Simulation summary

| compound | space group | case | functional | result |
|---|---|---|---|---|
| PuTe (plutonium telluride) | Fm3̄m, no. 225 | (110) slab, 8.7 Å film | r2SCAN | density of states within about 0.2 eV of the Fermi level 1.272 states/eV per atom; spin polarisation near the Fermi level 84.39 %; largest spin moment on one atom 5.691 μB |
| PtRu₆(101̄1) slab | R3̄m, no. 166 | 9.3 Å film | SCAN+rVV10 | density of states within about 0.2 eV of the Fermi level 1.318 states/eV per atom |
| ZnCu₂Y(100) slab | Pnma, no. 62 | 6.8 Å film | LDA | density of states within about 0.2 eV of the Fermi level 0.558 states/eV per atom |
| Cu₂AgPt(100) slab | I4/mmm, no. 139 | 4.0 Å film | HSE06 | density of states within about 0.2 eV of the Fermi level 0.275 states/eV per atom |
| HfTaSi2C4 | P3m1 | (11-20) surface, 4.9 Å film | rMS-RPBEl | density of states within about 0.2 eV of the Fermi level 0.154 states/eV per atom |
| AlMn₂ | I4/mmm, no. 139 | - | PBEsol | density of states within about 0.2 eV of the Fermi level 0.838 states/eV per atom; mean Fermi velocity 2.264 10⁵ m/s |
| NiVGe(110) slab | Pnma, no. 62 | 4.6 Å film | r2SCAN+rVV10 | density of states within about 0.2 eV of the Fermi level 0.716 states/eV per atom |
| Ca2Cu2Ga | C2/c | - | PBEsol | density of states within about 0.2 eV of the Fermi level 0.590 states/eV per atom |
| YHf4Ru5 | P4/mmm | (110) surface, 4.6 Å film | PBEsol | density of states within about 0.2 eV of the Fermi level 0.887 states/eV per atom |
| Ga₂Co₂Ge(101̄0) slab | P3̄m1, no. 164 | 13.7 Å film | PBEsol | density of states within about 0.2 eV of the Fermi level 0.759 states/eV per atom |
| MnRh6Al5 | Cmmm | (010) surface, 6.3 Å film | r2SCAN | density of states within about 0.2 eV of the Fermi level 0.430 states/eV per atom; largest spin moment on one atom 3.849 μB |
| Sc4Ni2ZnGa | R-3m | (10-10) surface, 5.3 Å film | HSE06 | density of states within about 0.2 eV of the Fermi level 0.643 states/eV per atom |
| Al₄NiPtIr₂(110) slab | P4mm, no. 99 | 10.4 Å film | BLYP | density of states within about 0.2 eV of the Fermi level 0.483 states/eV per atom |
| NiBi (nickel bismuthide) | Cmcm, no. 63 | - | LDA | density of states within about 0.2 eV of the Fermi level 0.616 states/eV per atom; mean Fermi velocity 5.388 10⁵ m/s |
| Cu₂Y₂O₅(100) slab | C2/m, no. 12 | 11.5 Å film | r2SCAN+D3(BJ) | density of states within about 0.2 eV of the Fermi level 0.295 states/eV per atom |
| NbHfCS(112̄0) slab | P6̄m2, no. 187 | 8.3 Å film | HSE06 | density of states within about 0.2 eV of the Fermi level 0.198 states/eV per atom |